First-principles data

Within scalar-relativistic LDA, the isolated neutral Li–Re diatomic system (lowest state identified, atoms colliding head-on, vs. initial relative kinetic energy) (remark: not checked against measurements; lacks spin-orbit coupling, which matters here) is found to have a distance of closest approach (at 1 eV) of 1.708 Å, a distance of closest approach (at 3 eV) of 1.522 Å, a distance of closest approach (at 10 eV) of 1.206 Å, a distance of closest approach (at 30 eV) of 0.977 Å and a distance of closest approach (at 100 eV) of 0.736 Å. the isolated neutral Ta–W diatomic system (lowest state identified, atoms colliding head-on, vs. initial relative kinetic energy) was studied in scalar-relativistic LDA (remark: not checked against measurements; lacks spin-orbit coupling, which matters here), where its distance of closest approach (at 1 eV) equals 1.643 Å, its distance of closest approach (at 3 eV) equals 1.606 Å, its distance of closest approach (at 10 eV) equals 1.516 Å, its distance of closest approach (at 30 eV) equals 1.377 Å and its distance of closest approach (at 100 eV) equals 1.174 Å. Within scalar-relativistic r2SCAN, the isolated neutral Ar–Sb diatomic system (lowest state identified, atoms colliding head-on, vs. initial relative kinetic energy) (remark: not checked against measurements) is found to have a distance of closest approach (at 1000 eV) of 0.595 Å and a distance of closest approach (at 3000 eV) of 0.4012 Å. Within scalar-relativistic Hartree-Fock, the isolated neutral H–Ca diatomic system (lowest state identified, atoms colliding head-on, vs. initial relative kinetic energy) (remark: not checked against measurements) is found to have a distance of closest approach (at 1000 eV) of 0.1344 Å and a distance of closest approach (at 3000 eV) of 0.0637 Å. Within scalar-relativistic LDA, the isolated neutral Fe–Tl diatomic system (lowest state identified, atoms colliding head-on, vs. initial relative kinetic energy) (remark: not checked against measurements; lacks spin-orbit coupling, which matters here) is found to have a distance of closest approach (at 1 eV) of 1.910 Å, a distance of closest approach (at 3 eV) of 1.815 Å, a distance of closest approach (at 10 eV) of 1.631 Å, a distance of closest approach (at 30 eV) of 1.408 Å and a distance of closest approach (at 100 eV) of 1.132 Å. an isolated pair of neutral As and Cd atoms (lowest electronic state found, head-on collision, by centre-of-mass energy) was studied in scalar-relativistic CCSD(T) (remark: not checked against measurements), where its distance of closest approach (at 1 eV) equals 2.169 Å, its distance of closest approach (at 3 eV) equals 1.928 Å, its distance of closest approach (at 10 eV) equals 1.656 Å, its distance of closest approach (at 30 eV) equals 1.397 Å, its distance of closest approach (at 100 eV) equals 1.124 Å and its distance of closest approach (at 300 eV) equals 0.894 Å. Within scalar-relativistic Hartree-Fock, the isolated neutral Na–Ru diatomic system (lowest state identified, atoms colliding head-on, vs. initial relative kinetic energy) (remark: not checked against measurements) is found to have a distance of closest approach (at 1000 eV) of 0.4932 Å and a distance of closest approach (at 3000 eV) of 0.3244 Å. the isolated neutral B–Pt diatomic system (lowest state identified, atoms colliding head-on, vs. initial relative kinetic energy) was studied in scalar-relativistic LDA (remark: not checked against measurements; lacks spin-orbit coupling, which matters here), where its distance of closest approach (at 1 eV) equals 1.287 Å, its distance of closest approach (at 3 eV) equals 1.252 Å, its distance of closest approach (at 10 eV) equals 1.163 Å, its distance of closest approach (at 30 eV) equals 1.022 Å and its distance of closest approach (at 100 eV) equals 0.823 Å. Within scalar-relativistic PBE0, an isolated pair of neutral Lu and Bi atoms (lowest electronic state found, head-on collision, by centre-of-mass energy) (remark: not checked against measurements) is found to have a distance of closest approach (at 300 eV) of 1.028 Å, a distance of closest approach (at 1000 eV) of 0.780 Å and a distance of closest approach (at 3000 eV) of 0.589 Å. the isolated neutral Fe–Cu diatomic system (lowest state identified, atoms colliding head-on, vs. initial relative kinetic energy) was studied in scalar-relativistic MP2 (remark: not checked against measurements), where its distance of closest approach (at 3000 eV) equals 0.3738 Å. Within scalar-relativistic CCSD(T), the isolated neutral Al–Ni diatomic system (lowest state identified, atoms colliding head-on, vs. initial relative kinetic energy) (remark: not checked against measurements; less sure, as one determinant describes the pair poorly) is found to have a distance of closest approach (at 100 eV) of 0.874 Å. Within scalar-relativistic PBE0, the isolated neutral N–Na diatomic system (lowest state identified, atoms colliding head-on, vs. initial relative kinetic energy) (remark: not checked against measurements) is found to have a distance of closest approach (at 1 eV) of 1.617 Å, a distance of closest approach (at 3 eV) of 1.472 Å, a distance of closest approach (at 10 eV) of 1.190 Å, a distance of closest approach (at 30 eV) of 0.893 Å, a distance of closest approach (at 100 eV) of 0.638 Å and a distance of closest approach (at 300 eV) of 0.4515 Å. Within scalar-relativistic MP2, an isolated pair of neutral Ti and Zr atoms (lowest electronic state found, head-on collision, by centre-of-mass energy) (remark: not checked against measurements) is found to have a distance of closest approach (at 100 eV) of 1.027 Å, a distance of closest approach (at 300 eV) of 0.804 Å, a distance of closest approach (at 1000 eV) of 0.573 Å and a distance of closest approach (at 3000 eV) of 0.3939 Å. an isolated pair of neutral He and Sc atoms (lowest electronic state found, head-on collision, by centre-of-mass energy) was studied in scalar-relativistic PBE0 (remark: not checked against measurements), where its distance of closest approach (at 1000 eV) equals 0.2063 Å and its distance of closest approach (at 3000 eV) equals 0.1055 Å. the isolated neutral V–Zr diatomic system (lowest state identified, atoms colliding head-on, vs. initial relative kinetic energy) was studied in scalar-relativistic LDA (remark: not checked against measurements), where its distance of closest approach (at 1 eV) equals 1.526 Å, its distance of closest approach (at 3 eV) equals 1.483 Å, its distance of closest approach (at 10 eV) equals 1.378 Å, its distance of closest approach (at 30 eV) equals 1.224 Å, its distance of closest approach (at 100 eV) equals 1.007 Å and its distance of closest approach (at 300 eV) equals 0.798 Å. the isolated neutral Y–Nb diatomic system (lowest state identified, atoms colliding head-on, vs. initial relative kinetic energy) was studied in scalar-relativistic CCSD(T) (remark: not checked against measurements), where its distance of closest approach (at 30 eV) equals 1.411 Å, its distance of closest approach (at 100 eV) equals 1.152 Å, its distance of closest approach (at 300 eV) equals 0.909 Å, its distance of closest approach (at 1000 eV) equals 0.652 Å and its distance of closest approach (at 3000 eV) equals 0.4663 Å. the isolated neutral Ti–Hf diatomic system (lowest state identified, atoms colliding head-on, vs. initial relative kinetic energy) was studied in scalar-relativistic r2SCAN (remark: not checked against measurements), where its distance of closest approach (at 300 eV) equals 0.834 Å, its distance of closest approach (at 1000 eV) equals 0.614 Å and its distance of closest approach (at 3000 eV) equals 0.4406 Å. the isolated neutral In–Ta diatomic system (lowest state identified, atoms colliding head-on, vs. initial relative kinetic energy) was studied in scalar-relativistic PBE0 (remark: not checked against measurements), where its distance of closest approach (at 300 eV) equals 0.975 Å, its distance of closest approach (at 1000 eV) equals 0.734 Å and its distance of closest approach (at 3000 eV) equals 0.540 Å. an isolated pair of neutral Cl and Lu atoms (lowest electronic state found, head-on collision, by centre-of-mass energy) was studied in scalar-relativistic PBE0 (remark: not checked against measurements), where its distance of closest approach (at 1 eV) equals 1.734 Å, its distance of closest approach (at 3 eV) equals 1.678 Å, its distance of closest approach (at 10 eV) equals 1.542 Å, its distance of closest approach (at 30 eV) equals 1.335 Å, its distance of closest approach (at 100 eV) equals 1.055 Å and its distance of closest approach (at 300 eV) equals 0.816 Å. an isolated pair of neutral Sn and Au atoms (lowest electronic state found, head-on collision, by centre-of-mass energy) was studied in scalar-relativistic ωB97M-V (remark: not checked against measurements), where its distance of closest approach (at 1 eV) equals 2.001 Å, its distance of closest approach (at 3 eV) equals 1.916 Å, its distance of closest approach (at 10 eV) equals 1.749 Å, its distance of closest approach (at 30 eV) equals 1.539 Å, its distance of closest approach (at 100 eV) equals 1.273 Å and its distance of closest approach (at 300 eV) equals 1.018 Å. Within scalar-relativistic LDA, the isolated neutral Co–In diatomic system (lowest state identified, atoms colliding head-on, vs. initial relative kinetic energy) (remark: not checked against measurements) is found to have a distance of closest approach (at 1 eV) of 1.807 Å, a distance of closest approach (at 3 eV) of 1.722 Å, a distance of closest approach (at 10 eV) of 1.554 Å, a distance of closest approach (at 30 eV) of 1.340 Å, a distance of closest approach (at 100 eV) of 1.087 Å and a distance of closest approach (at 300 eV) of 0.842 Å. Within scalar-relativistic Hartree-Fock, an isolated Ru⁰–Ru⁰ atom pair (lowest state identified, atoms colliding head-on, vs. initial relative kinetic energy) (remark: not checked against measurements) is found to have a distance of closest approach (at 10 eV) of 1.623 Å, a distance of closest approach (at 30 eV) of 1.366 Å, a distance of closest approach (at 100 eV) of 1.126 Å, a distance of closest approach (at 300 eV) of 0.909 Å, a distance of closest approach (at 1000 eV) of 0.687 Å and a distance of closest approach (at 3000 eV) of 0.488 Å. the isolated neutral Ne–Ga diatomic system (lowest state identified, atoms colliding head-on, vs. initial relative kinetic energy) was studied in scalar-relativistic CCSD(T) (remark: not checked against measurements), where its distance of closest approach (at 3000 eV) equals 0.2782 Å. the isolated neutral C–Ru diatomic system (lowest state identified, atoms colliding head-on, vs. initial relative kinetic energy) was studied in scalar-relativistic MP2 (remark: not checked against measurements; far from CCSD(T), as second order isn't enough), where its distance of closest approach (at 1 eV) equals 1.202 Å. the isolated neutral K–Br diatomic system (lowest state identified, atoms colliding head-on, vs. initial relative kinetic energy) was studied in scalar-relativistic CCSD(T) (remark: not checked against measurements), where its distance of closest approach (at 1000 eV) equals 0.537 Å. Within scalar-relativistic CCSD(T), the isolated neutral Be–Cu diatomic system (lowest state identified, atoms colliding head-on, vs. initial relative kinetic energy) (remark: not checked against measurements) is found to have a distance of closest approach (at 1 eV) of 1.504 Å, a distance of closest approach (at 3 eV) of 1.367 Å, a distance of closest approach (at 10 eV) of 1.134 Å, a distance of closest approach (at 30 eV) of 0.896 Å, a distance of closest approach (at 100 eV) of 0.666 Å and a distance of closest approach (at 300 eV) of 0.474 Å. the isolated neutral N–In diatomic system (lowest state identified, atoms colliding head-on, vs. initial relative kinetic energy) was studied in scalar-relativistic r2SCAN (remark: not checked against measurements), where its distance of closest approach (at 1000 eV) equals 0.4442 Å and its distance of closest approach (at 3000 eV) equals 0.2852 Å. Within scalar-relativistic LDA, an isolated pair of neutral Br and Sb atoms (lowest electronic state found, head-on collision, by centre-of-mass energy) (remark: not checked against measurements) is found to have a distance of closest approach (at 1000 eV) of 0.675 Å and a distance of closest approach (at 3000 eV) of 0.4756 Å. Within scalar-relativistic r2SCAN, the isolated neutral P–Zn diatomic system (lowest state identified, atoms colliding head-on, vs. initial relative kinetic energy) (remark: not checked against measurements) is found to have a distance of closest approach (at 1 eV) of 1.798 Å, a distance of closest approach (at 3 eV) of 1.647 Å, a distance of closest approach (at 10 eV) of 1.423 Å, a distance of closest approach (at 30 eV) of 1.174 Å, a distance of closest approach (at 100 eV) of 0.898 Å and a distance of closest approach (at 300 eV) of 0.690 Å. Within scalar-relativistic Hartree-Fock, the isolated neutral Ar–Ba diatomic system (lowest state identified, atoms colliding head-on, vs. initial relative kinetic energy) (remark: not checked against measurements) is found to have a distance of closest approach (at 1 eV) of 2.715 Å, a distance of closest approach (at 3 eV) of 2.324 Å, a distance of closest approach (at 10 eV) of 1.933 Å, a distance of closest approach (at 30 eV) of 1.575 Å, a distance of closest approach (at 100 eV) of 1.195 Å and a distance of closest approach (at 300 eV) of 0.881 Å. Within scalar-relativistic r2SCAN, the isolated neutral C–Ta diatomic system (lowest state identified, atoms colliding head-on, vs. initial relative kinetic energy) (remark: not checked against measurements; lacks spin-orbit coupling, which matters here) is found to have a distance of closest approach (at 1 eV) of 1.337 Å, a distance of closest approach (at 3 eV) of 1.295 Å, a distance of closest approach (at 10 eV) of 1.195 Å, a distance of closest approach (at 30 eV) of 1.043 Å and a distance of closest approach (at 100 eV) of 0.833 Å. Within scalar-relativistic PBE0, the isolated neutral W–Bi diatomic system (lowest state identified, atoms colliding head-on, vs. initial relative kinetic energy) (remark: not checked against measurements) is found to have a distance of closest approach (at 300 eV) of 1.041 Å, a distance of closest approach (at 1000 eV) of 0.789 Å and a distance of closest approach (at 3000 eV) of 0.594 Å.